Computed values

With r2SCAN meta-GGA, we obtain for the (112̄0) surface plane of TiP-type hafnium phosphide (5.4 Å thick film) a workfunction of 4.06 eV.
With DFT (PBE), we obtain for the (100) surface of PdNiSi2 (P21) (13.4 Å film) a workfunction of 4.86 eV.
With r2SCAN meta-GGA, we obtain for the (110) surface of B2 AlRu (Pm-3m) (8.5 Å film) a workfunction of 4.73 eV.
With WC, we obtain for the (100) surface plane of TiWTe₈ (P422) (12.9 Å thick film) a workfunction of 4.78 eV.
With DFT (PBE), we obtain for the (001) surface plane of NaCl-type scandium antimonide (14.7 Å thick film) a workfunction of 4.32 eV.
Calculations on the (0001) surface plane of 4H hexagonal silver (4.8 Å thick film) with DFT (PBE) (remark: doubtful: the k-mesh, or the interpolation on it, may be too coarse) yield a workfunction of 4.56 eV. Measurements on Ag (Fm-3m) find a work function of 4.26 eV (flagged relatively uncertain, photoemission).
With DFT (PBE), we obtain for the (112̄0) surface plane of FePd (iron palladium) (P6̄m2) (8.2 Å thick film) a workfunction of 4.42 eV.
With r2SCAN meta-GGA, we obtain for the (101̄0) surface plane of Hf₂TiC₃ (P3̄m1) (11.1 Å thick film) a workfunction of 3.59 eV.
Calculations on the (001) surface plane of Cu (copper) (16.3 Å thick film) with rVV10 yield a workfunction of 4.79 eV. Experiment gives it a work function of 4.6 eV (single crystal, (001) face).
With r2SCAN+D4+SOC, we obtain for the (010) surface plane of Ba₂SrSi₆ (C2/m) (4.0 Å thick film) a workfunction of 3.60 eV.
With rev-vdW-DF2, we obtain for a sheet of LiFeI4 (C2/m) (2 layers) a workfunction of 5.92 eV.
Calculations on the (110) surface plane of CsCl-type cobalt monosilicide (Pm3̄m) (11.7 Å thick film) with DFT (PBEsol) yield a workfunction of 4.92 eV. When CoSi (P213) is measured, the work function is 4.87 eV (polycrystal).
With PBEsol+D3, we obtain for a substitutional Hg impurity at the In site (HgIn) in a sheet of ordered In₀.₅Ga₀.₅Se (sublattice concentration 1/8) (remark: doubtful) a workfunction of 5.31 eV.
Calculations on an isolated sheet of TiSSe (P3m1) (1 ML) with PBE+D3(BJ) yield a workfunction of 5.38 eV.
With DFT (PBEsol), we obtain for the (110) surface plane of W (tungsten) (4.5 Å thick film) a workfunction of 4.64 eV. Experiment gives it a work function of 5.25 eV ((110) face, clean surface).
With DFT (PBE), we obtain for a slab model of the (010) surface of Be₃ZnO₄ (~10 Å thick, indexed on the ordered crystal's axes, outermost O replaced by Se) (remark: doubtful) a workfunction of 5.16 eV.
Calculations on the (0001) surface plane of hexagonal close-packed yttrium (8.4 Å thick film) with DFT (PBEsol) yield a workfunction of 3.37 eV. Experimentally, Y (hcp, P63/mmc) has a work function of 3.1 eV (polycrystal).
With DFT (PBE), we obtain for the (110) surface plane of RuCuAl₂ (P4/mmm) (8.5 Å thick film) a workfunction of 4.73 eV.
With rev-vdW-DF2, we obtain for the (010) surface plane of WMo₂ (Fmmm) (8.9 Å thick film) a workfunction of 4.90 eV.
Calculations on the (100) surface of IrCoNiSi6 (Imm2) (5.7 Å film) with DFT (PBEsol) yield a workfunction of 4.93 eV.
With rev-vdW-DF2, we obtain for the (10-10) surface of AuZn (P63/mmc) (10.2 Å film) a workfunction of 4.47 eV.
Calculations on the (001) surface plane of FeSi-type ruthenium monosilicide (11.7 Å thick film) with SCAN yield a workfunction of 4.66 eV.
With DFT (PBEsol), we obtain for the (101) surface plane of Ni₂TlSe₂ (I4/mmm) (3.7 Å thick film) a workfunction of 4.53 eV.
With DFT (PBE), we obtain for the (101̄0) surface plane of Au₂CuSn₃ (P3̄m1) (3.7 Å thick film) a workfunction of 4.37 eV.